Compound	Space group	Case	Theory	Remark	On-site force constant of Ca (softest direction) [eV/Å²]	On-site force constant of Ca (intermediate direction) [eV/Å²]	On-site force constant of Ca (stiffest direction) [eV/Å²]
ZnInGaO4	R3m, rhombohedral	Ca at the Ga position (CaGa), ordered cell, defect charge -1	DFT-HSE06	its small supercell probably lowers the symmetry	14.5	15.0	15.1